Calculations on amorphous Si:H (10 at.% H, density 2.313 g/cm³) with r2SCAN+rVV10 (remark: a learned potential made the glass; this method failed its lab check; its conductivities tend to be low) yield a thermal conductivity (Allen-Feldman, 600 K) of 0.756 W m-1 K-1.